First-principles data

Within SevenNet-l3i5 (machine-learned potential), BaSrAg4Ge2Si2 [Amm2, #38] (remark: without LO-TO splitting) is found to have a highest phonon wavenumber at q = 0 (without LO–TO splitting) of 319 cm-1. Cd3MoN4 [Pmn2_1, #31] was studied in LDA, where its electron band mass equals 1.20 m_e. Sc2Ti2BiSb [I4mm] was studied in HSE06, where its theoretical energy gap equals 0.00 eV. Cu3Au-type TaIr3 was studied in r²SCAN, where its electronic density of states near the Fermi level (within about 0.2 eV) equals 0.315 states/eV per atom, its avg. Fermi velocity vF equals 6.595 10⁵ m/s, its direction-averaged ωp equals 5.384 eV and its orientationally averaged ρλ figure of merit equals 13.78 10⁻¹⁶ Ω m².